Computed values

[LDA] sodium bismuth sulfide in R-3m, No. 166, (11-20) surface, 8.0 Å thin film: ionization potential = 5.0 eV